Calculated properties

Formula, Symmetry, Case, Method, Remark, Result
MnFeNi2, I-4m2, -, GGA-PBEsol, -, density of states within about 0.2 eV of the Fermi energy 0.783 states/eV per atom; avg. Fermi velocity vF 2.848 10⁵ m/s; degree of spin polarisation around EF -28.06 %; largest atomic spin magnetic moment 3.150 Bohr magnetons
NbSeTe, "P6_3mc, No. 186", "isolated sheet, N = 3 layers", GGA-PBE, -, density of states within about 0.2 eV of the Fermi energy 1.014 states/eV per atom
1T-Te2Ti, "P-3m1, No. 164", "isolated sheet, 1-layer-thick film", DFT-LDA, -, density of states within about 0.2 eV of the Fermi energy 0.514 states/eV per atom
BiLa4Sb, "I4mm, No. 107", "(100) surface, 9.4 Å slab", GGA-PBE, -, density of states within about 0.2 eV of the Fermi energy 1.459 states/eV per atom
C54 Si2Ti, "Fddd, No. 70", "(001) surface, 4.3 Å slab", GGA-PBE, -, density of states within about 0.2 eV of the Fermi energy 0.781 states/eV per atom
orthorhombic perovskite O3RuSr, -, "(001) surface, 8.3 Å slab", PBE+rVV10L, -, density of states within about 0.2 eV of the Fermi energy 0.869 states/eV per atom
PtSn4, Ccce, "(001) surface, 12.8 Å film", r²SCAN, -, density of states within about 0.2 eV of the Fermi energy 0.434 states/eV per atom
ordered Hf0.5Ti0.5N, "Pmmn, No. 59", "(010) surface, 6.6 Å slab", GGA-PBEsol, -, density of states within about 0.2 eV of the Fermi energy 0.360 states/eV per atom
C2MgY2, "P-6m2, No. 187", -, r²SCAN, doubtful, density of states within about 0.2 eV of the Fermi energy 0.052 states/eV per atom
NiAs-type IrSn, "P6_3/mmc, No. 194", -, GGA-PBEsol, -, density of states within about 0.2 eV of the Fermi energy 0.406 states/eV per atom; avg. Fermi velocity vF 7.535 10⁵ m/s
CrO2, -, "slab model of the (100) surface, approximately 9 Å thick, with S on the outermost O sites", GGA-PBEsol, -, density of states within about 0.2 eV of the Fermi energy 0.367 states/eV per atom; degree of spin polarisation around EF 93.42 %; largest atomic spin magnetic moment 2.432 Bohr magnetons
Co2Ir, "P-3m1, No. 164", -, GGA-PBE, -, density of states within about 0.2 eV of the Fermi energy 1.332 states/eV per atom; avg. Fermi velocity vF 3.072 10⁵ m/s; degree of spin polarisation around EF -25.71 %; VRH shear modulus G 128.9 GPa; polycrystalline Young's modulus (Hill) 327.3 GPa; elastic stiffness coefficient c11 472.1 GPa
MoPt2-type Pt2V, "Immm, No. 71", "(010) surface, 3.8 Å slab", r²SCAN, -, density of states within about 0.2 eV of the Fermi energy 1.678 states/eV per atom
TaNbC, P3m1, "(11-20) surface, 7.8 Å film", r²SCAN, -, density of states within about 0.2 eV of the Fermi energy 0.555 states/eV per atom
PbS2Ta, "P6_3/mmc, No. 194", "(11-20) surface, 6.6 Å slab", r2SCAN+rVV10, doubtful, density of states within about 0.2 eV of the Fermi energy 0.259 states/eV per atom
Bi2Sn3, "P-3m1, No. 164", "(0001) surface, 21.0 Å slab", GGA-PBEsol, "doubtful: the k-mesh, or the interpolation on it, may be too coarse", density of states within about 0.2 eV of the Fermi energy 0.491 states/eV per atom